Calculations on Br1 La1 O1 in P4/nmm with r2SCAN+U ΔSCF yield a Stokes shift of Ce³⁺ of 0.30 eV.